Simulation summary

Crystal; Space group; Theory; net magnetization [μB/atom]
CuAl2SCl5; Pmna; r2SCAN meta-GGA; 0.00
Bi3B4Br5; R3; r2SCAN+rVV10; 0.00